Calculated properties

Calculations on the (11-20) twin boundary in WC-type MoP with PBEsol (remark: not checked against measurements) yield a work of separation of 4.50 J/m².
Calculations on the gas-phase DEA reaction NClBr$_{2}$ + e⁻ → NClBr + Br⁻ with ωB97M-V//ωB97X-D3(BJ) (remark: not checked against measurements) yield a thermochemical threshold energy at 0 K of -2.20 eV.